First-principles data

Within DFT-HSE06, the (10-10) surface of MgCuP (P-62m) (10.9 Å film) (remark: doubtful) is found to have an electron affinity (EA) of 2.8 eV.

A (001) slab of ordered In0.5Ga0.5S (C2/c) (thickness t = 11.9 Å) was studied in r2SCAN+SOC, where its electron affinity (EA) equals 3.7 eV.

Within r2SCAN+SOC, a (0001) slab of Pt3Te8 (R-3) (thickness t = 3.6 Å) is found to have an electron affinity (EA) of 4.0 eV.

Within TASK, a (100) slab of AsHgSbSr2 (Cmc2_1) (thickness t = 9.2 Å) is found to have an electron affinity (EA) of 2.1 eV.

The (11-20) surface of PbGeTeO6 (P312) (7.7 Å film) was studied in DFT-r2SCAN, where its electron affinity (EA) equals 4.6 eV.

The (11-20) surface of YH2Cl (P6/mmm) (7.6 Å film) was studied in DFT-r2SCAN, where its electron affinity (EA) equals 3.2 eV.

A S atom occupying a Se lattice site (site 1 of 2) in a sheet of ReSeTe (1 of 12 replaced) was studied in DFT-r2SCAN (remark: doubtful), where its electron affinity (EA) equals 3.8 eV.

A (010) slab of ordered Mg0.5Cd0.5S0.75Se0.25 (Cm) (thickness t = 4.1 Å) was studied in DFT-PBEsol, where its electron affinity (EA) equals 3.5 eV.

A (110) slab of CrCs2F6Na (Fm-3m) (thickness t = 12.2 Å) was studied in LDA+U, where its electron affinity (EA) equals 2.8 eV.

A (010) slab of Bi2O3 (Pbcn) (thickness t = 7.8 Å) was studied in HISS, where its electron affinity (EA) equals 1.8 eV.

A (11-20) slab of CuF6MgNa (P312) (thickness t = 7.7 Å) was studied in r2SCAN+rVV10 (remark: doubtful: the run may have ended in a false, metastable or unconverged electronic or spin state), where its electron affinity (EA) equals 7.6 eV.

A (11-20) slab of ordered Cd0.8Zn0.2S0.8Te0.2 (R3m) (thickness t = 8.3 Å) was studied in TM, where its electron affinity (EA) equals 4.0 eV.